Computed values

* CdZnSn2As4 (I-4, No. 82), external pressure of 6 GPa: PBE0-1/3 calculated band gap 2.03 eV
* L12 CrPt3, (001)-plane biaxial strain: -1.5%: WC (remark: doubtful) mean Fermi velocity 2.917 10⁵ m/s
* LiNi2Si (Fm-3m, No. 225): HSE06 lowest optical phonon at the zone centre (negative if imaginary) 193.7 cm⁻¹
* Y2Au2Al (Cmmm, No. 65): PBEsol formation energy -0.76 eV per atom
* SrMg2Ti2O7 (Imm2, No. 44), under uniaxial strain of -2% in the [100] direction: MACE-MPA-0 (machine-learned potential) energy relative to the unstrained cell 2.525 meV/atom, uniaxial stress, positive in tension -3.375 GPa
* Na2HgSiS2Se2 (Fmm2, No. 42): r²SCAN formation energy -0.84 eV per atom
* BaCd2F6 (Immm, No. 71): r2SCAN+rVV10 (remark: doubtful) hole mass (harmonic mean over directions) 4.388 m_e
* Sn4Pb (I4/m, No. 87): HSE06 (remark: doubtful) density of states within about 0.4 eV of the Fermi level 0.411 states/eV per atom